Q: What does DFT-r2SCAN give for a Hg dopant on a Sn site in tetragonal rutile SnO2 (μ_tot(q = 0) = 2 μB, μ_tot(q = -1) = 1 μB) (remark: such energies were too low in their lab check)?
A: The vertical optical emission energy, conduction band to defect, charge 0 before capture is 0.12 eV, the vertical excitation energy from the defect level to the CBM, initial charge state -1 is 1.47 eV, the vertical photoluminescence energy for hole capture at charge -1 is 0.31 eV and the vertical photoionization energy for hole emission from charge state 0 is 1.66 eV.

Task: estimate the DFT-r2SCAN result for a vacancy of Hf in HfZrO4 (Pc) (net spin 1 μB at charge -1 and 0 μB at charge -2) (remark: such energies were too low in their lab check).
Answer: vertical optical emission energy, conduction band to defect, charge -1 before capture 1.92 eV and vertical excitation energy from the defect level to the CBM, initial charge state -2 4.35 eV